FeIr₂Rh(100) surface (I4/mmm), 7.6 Å slab by DFT (r2SCAN) => calculated bandgap 0.0 eV
TiTe₃ (titanium tritelluride) (P-1) by HSE12s => calculated bandgap 0.0 eV
Ca2HfPbO6 (P21/c), (010) surface, 8.7 Å film by hybrid DFT (HSE06) => calculated bandgap 3.2 eV
La4YCu5 (P4/mmm), (110) surface, 7.5 Å film by DFT (PBEsol) => calculated bandgap 0.0 eV
Y2Pd2Ga (P4/mbm) by DFT (r2SCAN) => calculated bandgap 0.0 eV
KIrF₆ (potassium hexafluoroiridate(V)) (R-3m), (11-20) face, 7.6 Å slab by HISS => calculated bandgap 3.0 eV
Y₆Al₂O(111) surface (Fm-3m), 10.9 Å slab by hybrid DFT (HSE06) => calculated bandgap 0.0 eV
Nb₃WNi₄Ge₄ (Pm) by WC => calculated bandgap 0.0 eV